First-principles data

Within r2SCAN+U, BaCo(PO4)F (P2_12_12_1) is found to have a formation energy from the elements of -2.8 eV/atom.
Within r2SCAN+rVV10, BaCaAg2Sb2 (P-3m1) is found to have a formation energy from the elements of -0.9 eV/atom.